Computed values

the splitting of a free AsHBr molecule into neutral AsBr and H fragments was studied in B2GP-PLYP-D3(BJ)//ωB97X-D3(BJ) (remark: not checked against measurements), where its bond cleavage energy at 0 K equals 2.66 eV.
the gas-phase dissociation PtCl2(CO) → PtCl(CO) + Cl was studied in B2GP-PLYP-D3(BJ)//ωB97X-D3(BJ) (remark: not checked against measurements), where its bond cleavage energy at 0 K equals 2.54 eV.
the gas-phase dissociation Sc(SH)2 → Sc(SH) + SH was studied in ωB97M-V//ωB97X-D3(BJ) (remark: not checked against measurements; a ground state's spin is unsure; spin-contaminated), where its bond cleavage energy at 0 K equals 3.74 eV.
the gas-phase dissociation Ti(CF3)(OMe)3 → Ti(OMe)3 + CF3 was studied in ωB97M-V//ωB97X-D3(BJ) (remark: not checked against measurements), where its bond cleavage energy at 0 K equals 2.58 eV.
the gas-phase dissociation MgCp(NHMe) → Mg(NHMe) + Cp was studied in PBE0-D3(BJ)//ωB97X-D3(BJ) (remark: not checked against measurements), where its bond cleavage energy at 0 K equals 3.43 eV.
Within r2SCAN-D4//ωB97X-D3(BJ), the gas-phase dissociation Al(NEtMe)3 → Al(NEtMe)2 + NEtMe (remark: not checked against measurements) is found to have a bond cleavage energy at 0 K of 3.59 eV.
Within r2SCAN-D4//ωB97X-D3(BJ), the gas-phase dissociation Hf(EtCp)(NMe2) → Hf(EtCp) + NMe2 (remark: not checked against measurements) is found to have a bond cleavage energy at 0 K of 3.74 eV.
the splitting of a free AlHCl molecule into neutral AlCl and H fragments was studied in PBE0-D3(BJ)//ωB97X-D3(BJ) (remark: not checked against measurements), where its bond cleavage energy at 0 K equals 1.54 eV.
Within r2SCAN-D4//ωB97X-D3(BJ), the gas-phase dissociation CH3CF2 → CH2=CF2 + H (parent molecule: 1,1-difluoroethyl radical) (remark: not checked against measurements) is found to have a bond cleavage energy at 0 K of 1.85 eV.
the gas-phase dissociation Sc(OMe)2 → Sc(OMe) + OCH3 was studied in B2GP-PLYP-D3(BJ)//ωB97X-D3(BJ) (remark: not checked against measurements; spin-contaminated), where its bond cleavage energy at 0 K equals 4.71 eV.
the gas-phase dissociation Se(OMe)2 → Se(OMe) + OCH3 was studied in B2GP-PLYP-D3(BJ)//ωB97X-D3(BJ) (remark: not checked against measurements), where its bond cleavage energy at 0 K equals 2.40 eV.
the gas-phase dissociation Si(vinyl)Cl3 → Si(vinyl)Cl2 + Cl was studied in B2GP-PLYP-D3(BJ)//ωB97X-D3(BJ) (remark: not checked against measurements), where its bond cleavage energy at 0 K equals 4.68 eV.
the splitting of a free SFCl molecule into neutral SCl and F fragments was studied in CCSD(T)//ωB97X-D3(BJ) (remark: not checked against measurements), where its bond cleavage energy at 0 K equals 3.48 eV.
Within PBE0-D3(BJ)//ωB97X-D3(BJ), the gas-phase dissociation SiCl(OMe) → Si(OMe) + Cl (remark: not checked against measurements) is found to have a bond cleavage energy at 0 K of 4.60 eV.
Within r2SCAN-D4//ωB97X-D3(BJ), the gas-phase dissociation AlH2Br → AlHBr + H (remark: not checked against measurements) is found to have a bond cleavage energy at 0 K of 3.35 eV.
the gas-phase dissociation SnFBr3 → SnFBr2 + Br was studied in ωB97M-V//ωB97X-D3(BJ) (remark: not checked against measurements), where its bond cleavage energy at 0 K equals 2.91 eV.
the splitting of a free CF₃CHFCHF₂ molecule into neutral CHF₂CHCF₃ and F fragments (parent molecule: 1,1,1,2,3,3-hexafluoropropane) was studied in B2GP-PLYP-D3(BJ)//ωB97X-D3(BJ) (remark: not checked against measurements), where its bond cleavage energy at 0 K equals 4.58 eV.
Within PBE0-D3(BJ)//ωB97X-D3(BJ), the splitting of a free MnI₃ molecule into neutral MnI₂ and I fragments (remark: not checked against measurements) is found to have a bond cleavage energy at 0 K of 0.92 eV.
Within r2SCAN-D4//ωB97X-D3(BJ), the splitting of a free WOS₂ molecule into neutral WOS and S fragments (remark: not checked against measurements; a ground state's spin is unsure) is found to have a bond cleavage energy at 0 K of 4.80 eV.
Within B2GP-PLYP-D3(BJ)//ωB97X-D3(BJ), the gas-phase dissociation AlMe2(O2CH) → AlMe2 + O2CH (remark: not checked against measurements) is found to have a bond cleavage energy at 0 K of 6.14 eV.
Within CCSD(T)//ωB97X-D3(BJ), the gas-phase dissociation GeMe(NH2) → GeMe + NH2 (remark: not checked against measurements) is found to have a bond cleavage energy at 0 K of 3.80 eV.
the splitting of a free BF₂(NH₃) molecule into neutral BF(NH₃) and F fragments was studied in ωB97M-V//ωB97X-D3(BJ) (remark: not checked against measurements; a ligand is only loosely held, with no true bond), where its bond cleavage energy at 0 K equals 5.42 eV.
the gas-phase dissociation ZnMe(SMe) → ZnMe + SMe was studied in ωB97M-V//ωB97X-D3(BJ) (remark: not checked against measurements), where its bond cleavage energy at 0 K equals 3.39 eV.
the gas-phase dissociation Co(C2H4) → Co + C2H4 was studied in CCSD(T)//ωB97X-D3(BJ) (remark: not checked against measurements; a ground state's spin is unsure), where its bond cleavage energy at 0 K equals 1.00 eV.
Within ωB97M-V//ωB97X-D3(BJ), the gas-phase dissociation MoCl4(PMe3)2 → MoCl4(PMe3) + PMe3 (remark: not checked against measurements) is found to have a bond cleavage energy at 0 K of 1.34 eV.
Within ωB97M-V//ωB97X-D3(BJ), the gas-phase dissociation PMe2(iPr) → PMe2 + iPr (remark: not checked against measurements) is found to have a bond cleavage energy at 0 K of 2.92 eV.
the splitting of a free YCl₃(C₂H₄) molecule into neutral YCl₂(C₂H₄) and Cl fragments was studied in ωB97M-V//ωB97X-D3(BJ) (remark: not checked against measurements), where its bond cleavage energy at 0 K equals 4.85 eV.
the gas-phase dissociation Se(NH2)2 → Se(NH2) + NH2 was studied in r2SCAN-D4//ωB97X-D3(BJ) (remark: not checked against measurements), where its bond cleavage energy at 0 K equals 2.14 eV.
the gas-phase dissociation PGMEA → CH3CHOC(O)CH3 + CH2OMe (parent molecule: 1-methoxy-2-propyl acetate) was studied in r2SCAN-D4//ωB97X-D3(BJ) (remark: not checked against measurements), where its bond cleavage energy at 0 K equals 3.18 eV.
Within ωB97M-V//ωB97X-D3(BJ), cleavage of the Ru(PH₃)–CO bond in gas-phase Ru(CO)(PH₃) (remark: not checked against measurements; a ground state's spin is unsure; a species has a lower, rearranged form) is found to have a bond cleavage energy at 0 K of 1.87 eV.
the splitting of a free GaClBr₂ molecule into neutral GaBr₂ and Cl fragments was studied in r2SCAN-D4//ωB97X-D3(BJ) (remark: not checked against measurements), where its bond cleavage energy at 0 K equals 4.00 eV.
the gas-phase dissociation Ni(O2CH) → Ni + O2CH was studied in CCSD(T)//ωB97X-D3(BJ) (remark: not checked against measurements), where its bond cleavage energy at 0 K equals 4.41 eV.